Computed values

At the AM05 level, GaMn2AgSe4 (I-42m) (fixed AgCd2GaSe4 cell) shows a net moment of 1.25 μB per atom.
According to DFT-PBEsol, PtFrH2 (Cmcm) (remark: without LO-TO splitting) has a top optical phonon of 1613 cm⁻¹.
At the DFT-r2SCAN level, Al2MgSe4 (I422) shows a hole mass (harmonic mean over directions) of 0.753 m_e.
According to DFT-PBEsol, RhIr2 (Immm) (remark: without LO-TO splitting) has a top optical phonon of 198 cm⁻¹.
At the DFT-r2SCAN level, GaIn3P3Sb (R3m) (ε_[1-100] = +3%, uniaxial) shows a mean transverse strain of -0.737 %.
At the OFR2 level, CuPdYMg (F-43m) shows a density of states within about 0.2 eV of the Fermi level of 0.623 states/eV per atom and a mean Fermi velocity of 5.933 10⁵ m/s.
According to PBEsol+DMFT, Ag2Ti (P4/nmm) has a largest lasting moment of a d shell in the paramagnet of 0.095 μB, a largest instantaneous moment of a d shell of 1.674 μB and a mass enhancement of the quasiparticles of 1.134.
According to DFT (LDA), Cu4Mg2Ca (I4/mmm) has a density of states within about 0.2 eV of the Fermi level of 0.336 states/eV per atom.
At the MS-PBEl level, PdV (P4/nmm) (fixed TaPd cell) shows a density of states within about 0.2 eV of the Fermi level of 1.048 states/eV per atom.
According to DFT-HSE06, LiSrSb (P-6m2) (fixed SrLiBi cell) has a calculated band gap of 0.83 eV.
According to TPSS, Pt2NbTaS6Se2 (Cm) has a density of states within about 0.4 eV of the Fermi level of 0.421 states/eV per atom.
At the PBEsol+DMFT level, Pd2NiNa2 (C2/m) shows a largest lasting moment of a d shell in the paramagnet of 0.966 μB and a largest instantaneous moment of a d shell of 1.044 μB.
In experiments on ZnSnP2 (I-42d) at ambient pressure, the band gap is 1.45 eV (298 K). At the DD-RSH-CAM level, zinc tin phosphide (P-4m2) (at p = 4 GPa) shows a calculated smallest direct gap of 1.485 eV.
According to DFT-PBEsol, Ag2ZnSc (P4mm) has a density of states within about 0.2 eV of the Fermi level of 0.661 states/eV per atom, a mean Fermi velocity of 3.854 10⁵ m/s, a shear modulus (Hill average) of 31.07 GPa, a Young's modulus (Hill average) of 84.38 GPa, an elastic constant C11 of 110.0 GPa and an elastic constant C12 of 95.64 GPa.
According to DFT-PBEsol, Hg4Mg2Te5Se (Cm) has a volume of 32.9 Å³ per atom.
According to PET-OMAD-S (machine-learned potential), Sn4S5 (I4/m) (+1.2% biaxial strain in the (110) plane) has an energy relative to the unstrained cell of 1.869 meV/atom and a mean in-plane stress, positive in tension of 1.013 GPa.